{"formula": "rhombohedral Ag1 Bi2 O6 V1", "sg": "R3, rhombohedral", "xc": "DFT (r2SCAN)", "formation energy [eV per atom]": -1.53}
{"formula": "tetragonal Al12 Mg1 Sc3", "sg": "P4/mmm, tetragonal", "xc": "DFT (r2SCAN)", "formation energy [eV per atom]": -0.35}
{"formula": "RhSn4S8", "sg": "R-3m", "xc": "DFT (r2SCAN)", "formation energy [eV per atom]": -0.47}
{"formula": "monoclinic Ni1 S4 Ti2", "sg": "Cm, monoclinic", "xc": "DFT (r2SCAN)", "formation energy [eV per atom]": -1.34}
{"formula": "magnetoplumbite-type PbAl12O19", "xc": "DFT (r2SCAN)", "formation energy [eV per atom]": -3.17}
{"formula": "triclinic C16H11BrO2", "sg": "P-1, triclinic", "xc": "r²SCAN+rVV10", "formation energy [eV per atom]": -0.11}
{"formula": "La4GeS3", "sg": "R-3m", "xc": "r²SCAN+rVV10", "formation energy [eV per atom]": -2.09}
{"formula": "tetragonal Ag1 Al2 V1", "sg": "P4/mmm, tetragonal", "xc": "DFT (r2SCAN)", "formation energy [eV per atom]": -0.16}